Calculated properties

We ran r²SCAN on β-B2O3 (Cmc2_1, no. 36) (temperature: 1200, phases: crystal) and found that its volume of the crystal at 1200 K from ab initio molecular dynamics is 7.70 Å³/atom.